DFT results

CuZrP2 [P4/nmm], at a pressure of 1.5 GPa by PBEsol => D(E) averaged from about 0.2 eV below to about 0.2 eV above E_F 0.328 states/eV per atom
Au5Zn4Ge [P4/mmm], at 16 GPa by mBEEF => D(E) averaged from about 0.2 eV below to about 0.2 eV above E_F 0.208 states/eV per atom
Cu4Zn3 [Immm], at a pressure of 2.5 GPa by r2SCAN => D(E) averaged from about 0.2 eV below to about 0.2 eV above E_F 0.255 states/eV per atom
Mo2Ir3Co3 [Pm] by MVS => D(E) averaged from about 0.2 eV below to about 0.2 eV above E_F 0.624 states/eV per atom, degree of spin polarisation around E_F -12.69 %, largest atomic spin magnetic moment 1.477 μB